the sublimation of 2 mol of solid BeCl₂ to 1 mol of gaseous Be₂Cl₄ (framework structure, space group I41/acd, Z = 16 per primitive cell) was studied in r²SCAN-D4//rev-vdW-DF2 (remark: the same calculation in rev-vdW-DF2 missed its lab check on differences between like compounds), where its electronic energy change on sublimation (no vibrational terms) equals 159.5 kJ mol⁻¹ and its heat of sublimation at 298 K equals 155.6 kJ mol⁻¹.
solid Mn(C11H25NPTe)2 (C11H25NPTe has SMILES CC(C)[N-]P(=[Te])(C(C)(C)C)C(C)(C)C) (P21/c molecular crystal with 4 formula units in the primitive unit cell) was studied in r²SCAN-D4//rev-vdW-DF2 (remark: the same calculation in rev-vdW-DF2 missed its lab check on differences between like compounds; the crystal's bond lengths may be wrong, to judge by measurements), where its electronic energy change on sublimation (no vibrational terms) equals 131.9 kJ mol⁻¹, its latent heat of sublimation at 298 K, estimated by subtracting 2RT from the static energy equals 126.9 kJ mol⁻¹ and its D4 dispersion contribution to the static sublimation energy equals 98.0 kJ mol⁻¹.
Within r²SCAN-D4//rev-vdW-DF2, solid C14H29BN2 (SMILES C#CB(N(C(C)C)C(C)C)N(C(C)C)C(C)C) (orthorhombic molecular crystal in Pbca with 8 formula units in the unit cell) (remark: the same calculation in rev-vdW-DF2 missed its lab check on differences between like compounds) is found to have an electronic energy change on sublimation (no vibrational terms) of 89.7 kJ mol⁻¹, a latent heat of sublimation at 298 K, estimated by subtracting 2RT from the static energy of 84.8 kJ mol⁻¹ and a D4 dispersion contribution to the static sublimation energy of 61.4 kJ mol⁻¹.
the sublimation 1/2 Hf2(thd)2(OiPr)6(s) → HfC20H40O5(g) (P1̄ molecular solid, Z(prim) = 1, ordered approximant of a disordered structure) was studied in r²SCAN+rVV10//rev-vdW-DF2 (remark: the same calculation in rev-vdW-DF2 missed its lab check on differences between like compounds), where its electronic energy change on sublimation (no vibrational terms) equals 215.2 kJ mol⁻¹ and its heat of sublimation at 298 K equals 211.5 kJ mol⁻¹.
Within r²SCAN+rVV10//rev-vdW-DF2, the sublimation Mg4(OiPr)4(Me)4(s) → Mg4(OiPr)4(Me)4(g) (P2/c molecular crystal with 2 formula units in the primitive unit cell) (remark: the same calculation in rev-vdW-DF2 missed its lab check on differences between like compounds) is found to have an electronic energy change on sublimation (no vibrational terms) of 144.6 kJ mol⁻¹ and a heat of sublimation at 298 K of 142.1 kJ mol⁻¹.
solid Zr(C6H6NO)2(OtBu)2 (C6H6NO has SMILES [O-]Cc1ccccn1) (hypothetical P21/c molecular crystal with 8 formula units in the primitive cell, packing taken from the Ti analog) was studied in rev-vdW-DF2 (remark: this method missed its lab check on differences between like compounds; this functional's sublimation energies depend on the pseudopotentials), where its electronic energy change on sublimation (no vibrational terms) equals 154.1 kJ mol⁻¹, its latent heat of sublimation at 298 K, estimated by subtracting 2RT from the static energy equals 149.1 kJ mol⁻¹, its crystal dissociation energy into unrelaxed monomers equals 164.3 kJ mol⁻¹ and its intramolecular energy change on going from the crystal conformation to the relaxed gas-phase conformation equals -10.2 kJ mol⁻¹.
Within PBE0-D4//rev-vdW-DF2, solid Ni(thd)2(phen) (molecular crystal in P1̄ with Z = 2 in the primitive cell, ordered approximant of a disordered structure) (remark: the same calculation in rev-vdW-DF2 missed its lab check on differences between like compounds) is found to have an electronic energy change on sublimation (no vibrational terms) of 170.2 kJ mol⁻¹, a latent heat of sublimation at 298 K, estimated by subtracting 2RT from the static energy of 165.3 kJ mol⁻¹ and a D4 dispersion contribution to the static sublimation energy of 194.8 kJ mol⁻¹.
solid Os(C5Me5)(C6H9O) (C6H9O has SMILES C=C(C)C=C(C)[O-]) (molecular crystal, space group P212121, 4 formula units per primitive cell, hypothetical packing copied from the Ru analogue) was studied in r²SCAN+rVV10//rev-vdW-DF2 (remark: the same calculation in rev-vdW-DF2 missed its lab check on differences between like compounds), where its electronic energy change on sublimation (no vibrational terms) equals 120.9 kJ mol⁻¹ and its latent heat of sublimation at 298 K, estimated by subtracting 2RT from the static energy equals 115.9 kJ mol⁻¹.
the sublimation Nb2(OiPr)8(OMe)2(s) → Nb2(OiPr)8(OMe)2(g) (hypothetical molecular solid isotypic with the tantalum analogue, P1̄, Z(primitive) = 1) was studied in r²SCAN-D4//rev-vdW-DF2 (remark: the same calculation in rev-vdW-DF2 missed its lab check on differences between like compounds), where its electronic energy change on sublimation (no vibrational terms) equals 125.9 kJ mol⁻¹, its heat of sublimation at 298 K equals 123.6 kJ mol⁻¹ and its D4 dispersion contribution to the static sublimation energy equals 97.8 kJ mol⁻¹.
Fe(C₆H₄NS)(C₅H₅) in solid form (molecular solid, orthorhombic Pnma, 4 formula units per unit cell) was studied in r²SCAN+rVV10//rev-vdW-DF2 (remark: the same calculation in rev-vdW-DF2 missed its lab check on differences between like compounds), where its electronic energy change on sublimation (no vibrational terms) equals 112.3 kJ mol⁻¹ and its heat of sublimation at 298 K equals 106.8 kJ mol⁻¹.
the sublimation 1/2 Cd2(C12H28NP2Se2)2(Me)2(s) → CdC13H31NP2Se2(g) (C12H28NP2Se2 has SMILES CC(C)P(=[Se])(N=P([Se-])(C(C)C)C(C)C)C(C)C) (molecular crystal, space group P-1, 1 formula unit per primitive cell) was studied in PBE0-D4//rev-vdW-DF2 (remark: the same calculation in rev-vdW-DF2 missed its lab check on differences between like compounds), where its electronic energy change on sublimation (no vibrational terms) equals 137.8 kJ mol⁻¹ and its heat of sublimation at 298 K equals 133.6 kJ mol⁻¹.
Within r²SCAN-D4//rev-vdW-DF2, solid Gd(C13H23)3 (C13H23 has SMILES C=C(C=C([CH2-])C(C)(C)C)C(C)(C)C) (hypothetical P1̄ molecular crystal with 2 formula units in the primitive cell, packing taken from the Nd analog) (remark: the same calculation in rev-vdW-DF2 missed its lab check on differences between like compounds) is found to have an electronic energy change on sublimation (no vibrational terms) of 146.6 kJ mol⁻¹, a latent heat of sublimation at 298 K, estimated by subtracting 2RT from the static energy of 141.7 kJ mol⁻¹ and a D4 dispersion contribution to the static sublimation energy of 111.7 kJ mol⁻¹.